HSE06 gives CrAlF6 (P4/mmm, #123) (ordered, space group P4/mmm, 67% unlike pairs) a volumetric mass density of 3.145 g/cm3 and an average nearest-neighbor distance of 1.820 Å. PBEsol predicts that Mg4La2NdCu4 (Immm) has a volumetric mass density of 5.388 g/cm3, an average nearest-neighbor distance of 2.772 Å, a cell parameter a of 3.907 Å, a unit-cell parameter b of 8.177 Å, a lattice constant c of 14.92 Å and an average Cu-site bond length (9 nearest neighbors) of 2.956 Å. r2SCAN gives Sn2SSe (P-4m2) a volumetric mass density of 5.126 g/cm3, an average nearest-neighbor distance of 2.721 Å, a cell parameter a of 3.751 Å, a lattice constant c of 8.021 Å and an average Sn-site bond length (4 nearest neighbors) of 2.746 Å. PBEsol predicts that ZrMn6GaSi5 (P-6m2) has a volumetric mass density of 6.383 g/cm3, an average nearest-neighbor distance of 2.433 Å, a cell parameter a of 4.904 Å, a lattice constant c of 7.883 Å and a mean first-shell distance at the Si site of 2.491 Å. r2SCAN gives TaPt6Ga (Cmmm, #65) a volumetric mass density of 19.20 g/cm3, an average nearest-neighbor distance of 2.746 Å, a cell parameter a of 5.588 Å, a unit-cell parameter b of 16.71 Å and a lattice constant c of 7.899 Å. PBEsol predicts that Ga2Ge2Te7 (C2/m, #12) has a volumetric mass density of 4.933 g/cm3, an average nearest-neighbor distance of 2.655 Å, a cell parameter a of 7.978 Å, a unit-cell parameter b of 14.03 Å, a lattice constant c of 7.167 Å and a β (conventional cell) of 98.77 °. r2SCAN predicts that ZrNb4Co (P4/mmm, #123) has a volumetric mass density of 8.307 g/cm3, an average nearest-neighbor distance of 2.791 Å, a cell parameter a of 3.265 Å, a lattice constant c of 9.781 Å and an average Nb-site bond length (13 nearest neighbors) of 2.972 Å. PBEsol gives ScZn5 (P6/mmm, #191) a volumetric mass density of 6.670 g/cm3, an average nearest-neighbor distance of 2.598 Å, a cell parameter a of 5.097 Å, a lattice constant c of 4.115 Å and a mean first-shell distance at the Zn site of 2.536 Å. PBEsol gives Lu2PN2 (I4/mmm, #139) a volumetric mass density of 8.942 g/cm3, an average nearest-neighbor distance of 2.377 Å, a cell parameter a of 3.449 Å, a lattice constant c of 12.76 Å and an average Lu-site bond length (4 nearest neighbors) of 2.212 Å. r2SCAN gives Pt4Cd3Al (I4/mmm) a volumetric mass density of 14.52 g/cm3, an average nearest-neighbor distance of 2.765 Å, a cell parameter a of 4.172 Å, a lattice constant c of 15.04 Å and an average Cd-site bond length (12 nearest neighbors) of 2.875 Å. r2SCAN gives Co7MnNi2 (P3m1, #156) a volumetric mass density of 8.841 g/cm3, an average nearest-neighbor distance of 2.446 Å, a cell parameter a of 2.505 Å, a lattice constant c of 20.22 Å and an average Mn-site bond length (12 nearest neighbors) of 2.546 Å. PBEsol predicts that SnBiSe2 (P2_1/m, #11) has a volumetric mass density of 7.557 g/cm3, an average nearest-neighbor distance of 2.919 Å, a cell parameter a of 4.360 Å, a unit-cell parameter b of 4.161 Å, a lattice constant c of 11.88 Å and a β (conventional cell) of 97.93 °. r2SCAN+D3(BJ) predicts that HfS5 (Cmcm, #63) has a volumetric mass density of 4.303 g/cm3, an average nearest-neighbor distance of 2.299 Å, a cell parameter a of 3.472 Å, a unit-cell parameter b of 13.07 Å, a lattice constant c of 11.53 Å and an average Hf-site bond length (8 nearest neighbors) of 2.570 Å. r2SCAN+D3(BJ) predicts that ZrSSe (Cm, #8) has a volumetric mass density of 4.655 g/cm3, an average nearest-neighbor distance of 2.586 Å, a cell parameter a of 12.82 Å, a unit-cell parameter b of 3.626 Å, a lattice constant c of 6.273 Å and a β (conventional cell) of 98.33 °. HSE06 gives FrAg2CuTe2 (C2/m, #12) a volumetric mass density of 5.137 g/cm3, an average nearest-neighbor distance of 2.789 Å, a cell parameter a of 10.08 Å, a unit-cell parameter b of 6.265 Å, a lattice constant c of 7.758 Å and a β (conventional cell) of 89.70 °. PBEsol gives Pb4Cd4Se2Te3S3 (Pm) a volumetric mass density of 7.087 g/cm3, an average nearest-neighbor distance of 2.728 Å, a cell parameter a of 7.364 Å, a unit-cell parameter b of 4.262 Å, a lattice constant c of 14.52 Å and a β (conventional cell) of 99.91 °.